First-principles data

CdHgTeSe [Cm] was studied in PET-MAD-S 1.6 (machine-learned potential), where its formation energy equals -0.45 eV per atom.